Simulation summary

formula, system, functional, remark, molecular adsorption energy (negative if bound) [eV]
a-Si3N4 with 4.3 NH2/nm² and 4.3 NH/nm², "1-hexyne adsorbed, 1.16 nm² supercell", optB88-vdW//r2SCAN+rVV10, not checked against measurements; one patch of a glass that a learned potential made; the slab has a lower form, -0.87
bare (100) face of TiN, "MoF6 adsorbed on a full inhibitor layer of acetic acid (bound by AcOH → C2H3O2* + ½ H2; 5.6 per nm²), 1.78 nm² supercell", rev-vdW-DF2//r2SCAN+rVV10, "not checked against measurements; its electronic state is in doubt; the adsorbed precursor is ionized, so this holds only at about one per cell", -1.41
a-SiO2 (4.1 OH/nm²), "butylphosphonic acid adsorbed, 1.45 nm² supercell", rev-vdW-DF2//r2SCAN+rVV10, not checked against measurements; one patch of a glass that a learned potential made; the slab has a lower form, -1.52
clean (110) facet of W, "ethanol adsorbed, 1.13 nm² supercell", r2SCAN+rVV10, -, -1.14
clean (0001) facet of Ru, "tricarbonyl(trimethylenemethane)ruthenium adsorbed on a full inhibitor layer of benzaldehyde (bound by benzaldehyde → C7H5O* + ½ H2; 2.5 per nm²), less one molecule per cell,, 1.57 nm² supercell", r2SCAN+rVV10, not checked against measurements; it binds more strongly between the inhibitors, -0.81
a-Al2O3 (7.2 OH/nm²), "H2 adsorbed on a full inhibitor layer of CF3COOH (bound by CF3COOH + OH* → C2O2F3* + H2O; 3.6 per nm²), 1.11 nm² supercell", optB88-vdW//r2SCAN+rVV10, r2SCAN+rVV10 missed its lab check on layers' densities and losses; one patch of a glass that a learned potential made; the slab has a lower form, -0.15
clean (110) facet of Mo, "MoO2Cl2 adsorbed on a full inhibitor layer of isopropanol (bound by iPrOH → C3H7O* + ½ H2; 3.9 per nm²), less one molecule per cell,, 1.54 nm² supercell", optB88-vdW//r2SCAN+rVV10, "not checked against measurements; the inhibitors move aside, over an unknown barrier", -4.09
clean (111) facet of Cu, "tetrakis(dimethylamido)hafnium adsorbed on a full inhibitor layer of benzenethiol (bound by PhSH → C6H5S* + ½ H2; 5.4 per nm²), less one molecule per cell,, 1.48 nm² supercell", optB88-vdW//r2SCAN+rVV10, not checked against measurements, -0.84
a-HfO2 (6.7 OH/nm²), "dichlorobis(cyclopentadienyl)hafnium adsorbed on a full inhibitor layer of acetylacetone (enol) (bound by Hacac + OH* → C5H7O2* + H2O; 3.3 per nm²), 1.19 nm² supercell", ωB97M-V//r2SCAN+rVV10, not checked against measurements; one patch of a glass that a learned potential made, -0.82